Calculated properties

ScSb₃Se₂Te₄, two-dimensional crystal, +4.8% in-plane uniaxial strain perpendicular to the shortest lattice vector, other dimensions fixed; GGA-PBE; energy relative to the unstrained cell: 8.569 meV/atom; uniaxial stress, positive in tension: 1.698 N/m
wurtzite InAs, shear strain of +0.75% between the [11̄00] and [112̄0] directions; GGA-PBEsol; energy relative to the unstrained cell: 0.105 meV/atom; shear stress: 0.171 GPa
TiVGe₂Si₂ (space group #5), shear strain of +2.4% between the [010] and [100] directions; PET-MAD-S 1.6 (machine-learned potential); energy relative to the unstrained cell: 2.755 meV/atom; shear stress: 2.595 GPa
tetragonal PbTiO3 (space group P4mm), +0.75% uniaxial strain along [110]; GGA-PBE; energy relative to the unstrained cell: 0.417 meV/atom; uniaxial stress, positive in tension: 1.225 GPa
BaCa₃O₄ (space group #12), under biaxial strain of -0.75% in the (010) plane; PBE+D3(BJ); energy relative to the unstrained cell: 1.034 meV/atom; mean in-plane stress, positive in tension: -1.403 GPa
rutile TiO₂ (space group #136), -1.5% axial strain in the [001] direction; r²SCAN (remark: doubtful: it includes the strain energy of another functional's geometry); energy relative to the unstrained cell: 5.071 meV/atom
BaSrTi2O6 (space group Cm), -2% biaxial strain in the (001) plane; GGA-PBEsol; energy relative to the unstrained cell: 6.639 meV/atom; mean in-plane stress, positive in tension: -5.184 GPa
ScGa₃N₄ (space group #221), under biaxial strain of +1% in the (110) plane; rSCAN; energy relative to the unstrained cell: 3.003 meV/atom; mean in-plane stress, positive in tension: 5.268 GPa
Zr₂Ti₃N₅ (space group #12), (001)-plane biaxial strain: +1.5%, cell clamped out of plane; PET-OMAD-S (machine-learned potential); energy relative to the unstrained cell: 8.205 meV/atom; mean in-plane stress, positive in tension: 8.189 GPa
Ti₂N₂O (space group #36), under biaxial strain of -3% in the (100) plane; SevenNet-0+D3(BJ) (machine-learned potential); energy relative to the unstrained cell: 6.236 meV/atom; mean in-plane stress, positive in tension: -2.100 GPa
HfNb₂WN₄ (space group #25), under biaxial strain of +0.5% in the (001) plane; PET-MAD-S 1.6 (machine-learned potential); energy relative to the unstrained cell: 0.906 meV/atom; mean in-plane stress, positive in tension: 2.689 GPa
Sn₂GeSiO₈ (space group #47), -1.6% axial strain in the [100] direction; rigid-ion Morse (force field); energy relative to the unstrained cell: 3.160 meV/atom; uniaxial stress, positive in tension: -6.127 GPa